At the r2SCAN+U+rVV10 level, Ag1 Cl6 K2 V1 in C2/m, #12 shows an electrons per atom (filled shells, Cl 3p) of 5.6 and a band centre from the valence band top (filled shells, Cl 3p) of -2.63 eV.
At the r2SCAN+rVV10 level, C20H18OS in P21 shows an electron mass (at 2° from c) of 2.2 m_e, an electron mass (at 2° from the normal to the bc plane) of 5.8 m_e and an electron mass (along b) of 6.8 m_e.
According to r2SCAN, Co1 Hf2 Ni6 in C2/m, #12 has a volume of 12.5 Å³ per atom.
According to r2SCAN, In6 Mg1 Sr1 in Amm2, #38 has a quadrupole coupling size (Mg) of 4.64 MHz and a highest NQR line (Mg) of 1.28 MHz.
According to r2SCAN, NbAgIn2 in P4/mmm has an electrons per atom (filled shells, Nb 4d) of 4.6, a band centre from the Fermi level (filled shells, Nb 4d) of -1.99 eV, an electrons per atom (filled shells, Ag 4d) of 9.7, a band centre from the Fermi level (filled shells, Ag 4d) of -5.47 eV, an electrons per atom (filled shells, In 5s) of 1.0 and a band centre from the Fermi level (filled shells, In 5s) of -6.54 eV.
At the r2SCAN level, P1 Rh1 Te1 in Pbca, #61 shows a formation energy of -0.61 eV per atom.
At the r2SCAN level, ordered Sr2Cd0.5Zn0.5 in P4/mmm, #123 shows an electrons per atom (filled shells, Cd 4d) of 10, a band centre from the Fermi level (filled shells, Cd 4d) of -8.88 eV, an electrons per atom (filled shells, Zn 3d) of 10 and a band centre from the Fermi level (filled shells, Zn 3d) of -7.09 eV.
At the r2SCAN+rVV10 level, Cu2CrTe4 in P-42m shows a volume of 26.4 Å³ per atom.
At the HSE06 level, ordered CoTe0.5Se1.5 in C2/m, #12 shows a theoretical band gap with spin-orbit coupling of 0.00 eV.
At the r2SCAN+rVV10 level, Ba2 Ca2 F1 Sb2 in I4/mmm, #139 shows a states at the Fermi level per eV per atom of its element (Ba 5d) of 1.41, a states at the Fermi level per eV per atom of its element (Ca 3d) of 0.10, a states at the Fermi level per eV per atom of its element (Sb 5s) of 0.004, a states at the Fermi level per eV per atom of its element (Sb 5p) of 0.056 and a states at the Fermi level per eV per atom of its element (F 2p) of 0.011.
At the r2SCAN level, C1 Cr1 Fe1 Sc2 Si2 in Cm, #8 (remark: metallic, and in good metals electrons carry most of the heat) shows a bulk over shear modulus of 1.75, a longitudinal sound speed of 7.42 km/s, a transverse sound speed of 4.22 km/s, a mean sound speed of 4.69 km/s, a Debye temperature of 578 K and a minimum lattice thermal conductivity of 1.5 W/(m K).
According to r2SCAN, Ba3 Ir2 Si4 in C2/m, #12 has a mean interband ε2 from 800 to 2500 nm of 25.
According to r2SCAN, Al1 La2 Mg1 O6 in R-3, #148 has a formation energy of -3.26 eV per atom.
At the r2SCAN level, Ni4 Pd5 in Immm, #71 shows an elastic constant (C11) of 277 GPa, an elastic constant (C12) of 108 GPa, an elastic constant (C13) of 151 GPa, an elastic constant (C22) of 269 GPa, an elastic constant (C23) of 162 GPa and an elastic constant (C33) of 220 GPa.
According to r2SCAN with spin–orbit coupling, gallogermanate bromide sodalite (Na4Ga3Ge3O12Br) has a valence spin splitting of 0.00 meV and a conduction spin splitting of 0.00 meV.
At the r2SCAN level, YIn in Pnma shows an interband ε2 (0.5 eV) of 47, an interband ε2 (0.75 eV) of 31, an interband ε2 (1 eV) of 32, an interband ε2 (1.25 eV) of 29, an interband ε2 (1.5 eV) of 27 and an interband ε2 (2 eV) of 20.
According to r2SCAN, Ba2CdGa7 in P-4m2 has a resistivity times mean free path along worst axis of 45.3 ×10⁻¹⁶ Ω m².
According to r2SCAN, C15 Ce12 Re5 in P-62m, #189 has an electrons per atom (filled shells, Ce 5d) of 2.1, a band centre from the Fermi level (filled shells, Ce 5d) of -2.95 eV, an electrons per atom (filled shells, Ce 4f) of 1.1, a band centre from the Fermi level (filled shells, Ce 4f) of -0.60 eV, an electrons per atom (filled shells, Re 5d) of 5.6 and a band centre from the Fermi level (filled shells, Re 5d) of -3.24 eV.
At the r2SCAN level, Ge2 Pd2 Sm1 in I4/mmm, #139 shows a permittivity at 633 nm (ε1) of -3.6 and a permittivity at 633 nm (ε2) of 9.1.
According to r2SCAN+U, Ni1 O6 Sm2 Sn1 in P2_1/c, #14 (remark: 4f levels left out) has an energy above hull of 21 meV/atom, a density of 7.74 g/cm³, a net moment without 4f moments of 0.00 μB per formula unit and a formation energy with spin-orbit coupling of -2.779 eV/atom.
At the r2SCAN+rVV10 level, S8 Sr1 Ta4 in P-1, #2 (remark: metallic, and in good metals electrons carry most of the heat) shows a bulk over shear modulus of 1.63, a longitudinal sound speed of 4.16 km/s, a transverse sound speed of 2.42 km/s, a mean sound speed of 2.68 km/s, a Debye temperature of 294 K and a minimum lattice thermal conductivity of 0.68 W/(m K).
According to r2SCAN+rVV10 shifted to the HSE06 gap, C8H9NO2 in P2_1/c, #14 has a refractive index at long wavelengths of 1.83, an electronic permittivity of 3.35, a refractive index at 589 nm of 1.90, a birefringence at long wavelengths of 0.442, a birefringence at 589 nm of 0.515 and a Abbe number of 15.
At the r2SCAN level, ScNbAl2 in P4/mmm shows a colour CIELAB (L*) of 75, a colour CIELAB (a*) of 4, a colour CIELAB (b*) of 2 and a colour CIELAB (C*) of 4.
According to r2SCAN, B1 O5 P1 Yb1 in P3_221, #154 has a gap slope with pressure of 12.7 meV/GPa, a theoretical gap slope with log volume of -1.39 eV, a theoretical least direct gap slope with log volume of -1.40 eV and a hydrostatic bulk modulus of 110 GPa.